Simulation summary

crystal & system & method & remark & layer-resolved density of states at E$_{F}$ for cation layer 1 [per eV per cation] & layer-resolved density of states at E$_{F}$ for cation layer 2 [per eV per cation] & layer-resolved density of states at E$_{F}$ for cation layer 3 [per eV per cation] & layer-resolved density of states at E$_{F}$ for cation layer 4 [per eV per cation] & layer-resolved density of states at E$_{F}$ for cation layer 5 [per eV per cation] & layer-resolved density of states at E$_{F}$ for cation layer 6 [per eV per cation] \\
\hline
short-circuited TiN(111)/Hf$_{0.5}$Zr$_{0.5}$O$_{2}$(001)/TiN(111) capacitor with a polar Pca2_1 film and Ti-terminated electrodes & 8 cation planes thick, ordered alloy, rock-salt TiN strained to fit the film, single domain, polarization counted from cubic fluorite, with Al in place of all the outermost cations and 1/2 O removed for each outermost cation at its top interface, polarized away from the top interface, planes counted from the interface that the polarization points away from & r²SCAN+rVV10 & not checked against measurements; the film became distorted at an interface & 0.014 & 0.0060 & 0.00075 & 0.00010 & 0.00055 & 0.0087 \\